{"compound": "Mg2ZnO3", "space_group": "Immm", "system": "(001) surface, 13.6 Å film", "method": "DFT-PBE", "average nearest-neighbor distance ⟨dNN⟩ [Å]": 2.077, "vertical distance between the film's topmost and bottommost nuclei [Å]": 12.11, "minimum interatomic distance [Å]": 2.011}
{"compound": "TaSnSe₄", "space_group": "P2/m, No. 10", "system": "free-standing 2D crystal, 2 monolayers", "method": "PBE+D3(BJ)", "average nearest-neighbor distance ⟨dNN⟩ [Å]": 2.611, "thickness between the outermost atoms [Å]": 9.124, "mean interlayer spacing ⟨d⟩ [Å]": 5.951}
{"compound": "Cs₂WCl₆", "system": "film with its surfaces parallel to the (110) planes, thickness ≈ 7 Å, F substituted for the outermost Cl", "method": "DFT-PBEsol", "average nearest-neighbor distance ⟨dNN⟩ [Å]": 2.420, "thickness between the outermost atoms [Å]": 5.503, "nearest-neighbor distance between a substituted site and the rest of the film [Å]": 1.935}
{"compound": "Ag", "system": "(0001) film, about 14 Å thick, with Cu for the outermost Ag", "method": "DFT-PBE", "average nearest-neighbor distance ⟨dNN⟩ [Å]": 2.763, "thickness between the outermost atoms [Å]": 11.31, "nearest-neighbor distance between a substituted site and the rest of the film [Å]": 2.681}
{"compound": "TiNbP₂ (100) surface", "space_group": "Imm2, No. 44", "system": "9.9 Å thick film", "method": "DFT-PBE", "average nearest-neighbor distance ⟨dNN⟩ [Å]": 2.462, "vertical distance between the film's topmost and bottommost nuclei [Å]": 8.287, "minimum interatomic distance [Å]": 2.393}
{"compound": "Ga₂TeSe", "space_group": "P3m1, No. 156", "system": "free-standing 2D crystal, 4 monolayers", "method": "PBE+D3(BJ)", "average nearest-neighbor distance ⟨dNN⟩ [Å]": 2.517, "thickness between the outermost atoms [Å]": 29.00, "mean interlayer spacing ⟨d⟩ [Å]": 7.992}
{"compound": "Si₃C (112̄0) surface", "space_group": "P3m1, No. 156", "system": "8.4 Å thick film", "method": "DFT-r2SCAN", "average nearest-neighbor distance ⟨dNN⟩ [Å]": 1.983, "vertical distance between the film's topmost and bottommost nuclei [Å]": 8.013, "minimum interatomic distance [Å]": 1.807}
{"compound": "Nb₂CN (101̄0) surface", "space_group": "R3̄m, No. 166", "system": "3.6 Å thick film", "method": "DFT-PBEsol", "average nearest-neighbor distance ⟨dNN⟩ [Å]": 2.055, "vertical distance between the film's topmost and bottommost nuclei [Å]": 2.235, "minimum interatomic distance [Å]": 1.998}
{"compound": "Ti3CN2", "space_group": "C2/m", "system": "(100) surface, 4.5 Å film", "method": "DFT-r2SCAN", "average nearest-neighbor distance ⟨dNN⟩ [Å]": 2.064, "vertical distance between the film's topmost and bottommost nuclei [Å]": 3.099, "minimum interatomic distance [Å]": 2.016}
{"compound": "PbSnSe3", "space_group": "P3m1", "system": "sheet, 3 layers", "method": "rev-vdW-DF2", "average nearest-neighbor distance ⟨dNN⟩ [Å]": 2.803, "thickness between the outermost atoms [Å]": 26.99, "mean interlayer spacing ⟨d⟩ [Å]": 9.895}
{"compound": "In2GaAs3", "space_group": "I-4m2", "system": "(100) surface, 8.3 Å film", "method": "DFT (LDA)", "average nearest-neighbor distance ⟨dNN⟩ [Å]": 2.515, "vertical distance between the film's topmost and bottommost nuclei [Å]": 6.853, "minimum interatomic distance [Å]": 2.413}
{"compound": "Al2O3", "system": "(0001) film, about 13 Å thick, with Ga for the outermost Al", "method": "DFT-PBEsol", "average nearest-neighbor distance ⟨dNN⟩ [Å]": 1.833, "thickness between the outermost atoms [Å]": 11.25, "nearest-neighbor distance between a substituted site and the rest of the film [Å]": 1.760}
{"compound": "Pt2Ga3", "space_group": "P-3m1", "system": "(0001) surface, 5.2 Å film", "method": "DFT-PBEsol", "average nearest-neighbor distance ⟨dNN⟩ [Å]": 2.585, "vertical distance between the film's topmost and bottommost nuclei [Å]": 3.489, "minimum interatomic distance [Å]": 2.571}
{"compound": "CuCrS₂ (112̄0) surface", "space_group": "R3m, No. 160", "system": "6.9 Å thick film", "method": "DFT-r2SCAN", "average nearest-neighbor distance ⟨dNN⟩ [Å]": 2.247, "vertical distance between the film's topmost and bottommost nuclei [Å]": 5.429, "minimum interatomic distance [Å]": 2.183}
{"compound": "MnCoAl₂ (110) surface", "space_group": "P4/mmm, No. 123", "system": "7.9 Å thick film", "method": "DFT-PBEsol", "average nearest-neighbor distance ⟨dNN⟩ [Å]": 2.437, "vertical distance between the film's topmost and bottommost nuclei [Å]": 6.165, "minimum interatomic distance [Å]": 2.387}
{"compound": "InP", "system": "film with its surfaces parallel to the (110) planes, thickness ≈ 10 Å, Sb substituted for the outermost P", "method": "DFT-PBEsol", "average nearest-neighbor distance ⟨dNN⟩ [Å]": 2.563, "thickness between the outermost atoms [Å]": 9.540, "nearest-neighbor distance between a substituted site and the rest of the film [Å]": 2.733}
{"compound": "W₂GeSi₃ (010) surface", "space_group": "Amm2, No. 38", "system": "6.9 Å thick film", "method": "DFT-PBEsol", "average nearest-neighbor distance ⟨dNN⟩ [Å]": 2.534, "vertical distance between the film's topmost and bottommost nuclei [Å]": 5.049, "minimum interatomic distance [Å]": 2.467}
{"compound": "rutile-type SiO₂ (100) surface", "system": "6.4 Å thick film", "method": "DFT-PBE", "average nearest-neighbor distance ⟨dNN⟩ [Å]": 1.738, "vertical distance between the film's topmost and bottommost nuclei [Å]": 6.018, "minimum interatomic distance [Å]": 1.698}
{"compound": "NiTi (010) surface", "space_group": "P2₁/m, No. 11", "system": "11.9 Å thick film", "method": "DFT-PBEsol", "average nearest-neighbor distance ⟨dNN⟩ [Å]": 2.450, "vertical distance between the film's topmost and bottommost nuclei [Å]": 9.792, "minimum interatomic distance [Å]": 2.421}
{"compound": "AlB2-type ZrB₂ (112̄0) surface", "system": "7.9 Å thick film", "method": "DFT-r2SCAN", "average nearest-neighbor distance ⟨dNN⟩ [Å]": 2.013, "vertical distance between the film's topmost and bottommost nuclei [Å]": 6.498, "minimum interatomic distance [Å]": 1.719}
{"compound": "CuPt-type InGaP₂ (112̄0) surface", "system": "8.0 Å thick film", "method": "DFT-PBEsol", "average nearest-neighbor distance ⟨dNN⟩ [Å]": 2.383, "vertical distance between the film's topmost and bottommost nuclei [Å]": 6.769, "minimum interatomic distance [Å]": 2.323}
{"compound": "YLuO₃ (112̄0) surface", "space_group": "P3m1, No. 156", "system": "3.6 Å thick film", "method": "DFT-r2SCAN", "average nearest-neighbor distance ⟨dNN⟩ [Å]": 2.094, "vertical distance between the film's topmost and bottommost nuclei [Å]": 2.236, "minimum interatomic distance [Å]": 2.070}
{"compound": "HfC", "system": "film with its surfaces parallel to the (110) planes, thickness ≈ 10 Å, Nb substituted for the outermost Hf", "method": "DFT-PBE", "average nearest-neighbor distance ⟨dNN⟩ [Å]": 2.223, "thickness between the outermost atoms [Å]": 8.114, "nearest-neighbor distance between a substituted site and the rest of the film [Å]": 2.121}
{"compound": "Ga3AsSb2", "space_group": "Imm2", "system": "(100) surface, 4.3 Å film", "method": "DFT-PBE", "average nearest-neighbor distance ⟨dNN⟩ [Å]": 2.523, "vertical distance between the film's topmost and bottommost nuclei [Å]": 2.873, "minimum interatomic distance [Å]": 2.448}
{"compound": "Ta₂NbC₃ (001) surface", "space_group": "Immm, No. 71", "system": "14.2 Å thick film", "method": "DFT-PBEsol", "average nearest-neighbor distance ⟨dNN⟩ [Å]": 2.175, "vertical distance between the film's topmost and bottommost nuclei [Å]": 12.63, "minimum interatomic distance [Å]": 2.086}
{"compound": "RuCoAl₂ (110) surface", "space_group": "P4/mmm, No. 123", "system": "6.2 Å thick film", "method": "DFT-PBEsol", "average nearest-neighbor distance ⟨dNN⟩ [Å]": 2.472, "vertical distance between the film's topmost and bottommost nuclei [Å]": 4.155, "minimum interatomic distance [Å]": 2.400}
{"compound": "PbCdSeTe (112̄0) surface", "space_group": "R3m, No. 160", "system": "4.4 Å thick film", "method": "DFT-PBE", "average nearest-neighbor distance ⟨dNN⟩ [Å]": 2.706, "vertical distance between the film's topmost and bottommost nuclei [Å]": 2.776, "minimum interatomic distance [Å]": 2.602}
{"compound": "Y₃Sc₂InN₆", "system": "film with its surfaces parallel to the (010) planes, approximately 7 Å in thickness, {110}-oriented in the parent tetragonal frame, aluminum in place of the outermost yttrium", "method": "DFT-PBE", "average nearest-neighbor distance ⟨dNN⟩ [Å]": 2.184, "thickness between the outermost atoms [Å]": 4.556, "nearest-neighbor distance between a substituted site and the rest of the film [Å]": 2.014}
{"compound": "Cd₂Zn₃S₄Se (112̄0) surface", "space_group": "R3m, No. 160", "system": "8.0 Å thick film", "method": "DFT-PBE", "average nearest-neighbor distance ⟨dNN⟩ [Å]": 2.378, "vertical distance between the film's topmost and bottommost nuclei [Å]": 6.783, "minimum interatomic distance [Å]": 2.270}
{"compound": "Gd₂O₂Se (101̄1) surface", "space_group": "P3̄m1, No. 164", "system": "6.0 Å thick film", "method": "DFT-PBEsol", "average nearest-neighbor distance ⟨dNN⟩ [Å]": 2.265, "vertical distance between the film's topmost and bottommost nuclei [Å]": 4.569, "minimum interatomic distance [Å]": 2.095}
{"compound": "Pb5S4Se", "space_group": "R-3m", "system": "(11-20) surface, 8.4 Å film", "method": "DFT-PBEsol", "average nearest-neighbor distance ⟨dNN⟩ [Å]": 2.737, "vertical distance between the film's topmost and bottommost nuclei [Å]": 6.334, "minimum interatomic distance [Å]": 2.717}
{"compound": "CrSe (112̄0) surface", "space_group": "P6₃/mmc, No. 194", "system": "7.4 Å thick film", "method": "DFT-PBEsol", "remark": "not the ground state", "average nearest-neighbor distance ⟨dNN⟩ [Å]": 2.487, "vertical distance between the film's topmost and bottommost nuclei [Å]": 5.781, "minimum interatomic distance [Å]": 2.461}